Calculated properties

Compound, Space group, System, Method, Calculated VBM–CBM gap [eV]
KSnF3, #11, -, DFT-HSE06, 4.47
Na2HgCl3I, P1, on the lattice of Ag2HgCl3I, DFT-HSE06, 3.49
PbCd3Se3Te, #25, -, DFT-HSE06, 1.83
NbVMn2, Fm-3m, -, vdW-DF-C09, 0.00